Computed values

formula	symmetry	system	theory	remark	result
TaNiCu4	No. 216	lattice fixed to that of TaPtCu4	DFT (PBEsol)	without LO-TO splitting	maximum zone-center phonon frequency (no LO-TO splitting) 391 cm⁻¹
CsAgOsO4	No. 82	lattice fixed to that of CsNaOsO4	DFT (PBEsol)	doubtful	static dielectric constant κ 7.7